Calculated properties

When a neutral Sb-on-Fe antisite (Sb_Fe) in NbFeSb (niobium iron antimonide) [F-43m] (24-atom host supercell, chemical potentials taken from the elemental phases) is calculated with PW91 (remark: doubtful: it includes the strain energy of another functional's geometry), the formation energy is 8.6 eV.

When a neutral Mo-on-Ta antisite (Mo_Ta) (site 2 of 2) in TaMoN₂ [P3m1] (32-atom host supercell, chemical potentials taken from the elemental phases) is calculated with MACE-MPA-0 (machine-learned potential), the formation energy is 1.3 eV.

When a neutral Si-on-Sn antisite (Si_Sn) (site 2 of 2) in GeSn₃Si₂N₈ [C2] (28-atom host supercell, chemical potentials taken from the elemental phases) is calculated with DFT (PBE) (remark: doubtful: it includes the strain energy of another functional's geometry), the formation energy is -3.4 eV.

When a neutral Sb-on-Ge antisite (Sb_Ge) in GeSb₂Te₄ (GST124) [R3m] (28-atom host supercell, chemical potentials taken from the elemental phases) is calculated with PET-MAD-S 1.6 (machine-learned potential) (remark: doubtful: it includes the strain energy of another functional's geometry), the formation energy is 0.0 eV.

When a neutral Al vacancy (V_Al) (12-fold site) in IrCuAl₂ [Cmme] (32-atom host supercell, chemical potentials taken from the elemental phases) is calculated with r2SCAN+SOC (remark: doubtful: it includes the strain energy of another functional's geometry), the formation energy is 2.3 eV.

When a neutral N vacancy (V_N) (site 3 of 3) in GaAl₅N₆ [P31m] (36-atom host supercell, chemical potentials taken from the elemental phases) is calculated with DFT (PBE), the formation energy is 5.2 eV.

When a neutral Ge vacancy (V_Ge) in rhombohedral germanium selenide (32-atom host supercell, Ge-rich regime) is calculated with DFT (PBE) (remark: doubtful: it includes the strain energy of another functional's geometry), the formation energy is 0.4 eV.

When a neutral Zn-on-Mg antisite (Zn_Mg) in MgZn₃O₄ [P3m1] (32-atom host supercell, chemical potentials taken from the elemental phases) is calculated with SevenNet-l3i5 (machine-learned potential), the formation energy is 2.4 eV.